Computed values

C2H6 adsorbed on hydroxylated monoclinic HfO2(-111), with 2.3 terminal OH, 2.3 bridging OH and 2.3 H2O per nm², coverage 0.76 per nm², intact by r²SCAN+rVV10 => shortest H(adsorbate)-Hf(surface) bond length 2.62 Å, largest Δd(C-H) on adsorption 0.008 Å, largest adsorption-induced change in C-C bond length -0.001 Å